{"compound": "Si: the Si(001) surface with 1 N and 1 H added, and 3 Si removed, structure 89cdd2", "method": "PBEsol", "E − E_initial [eV]": -0.68}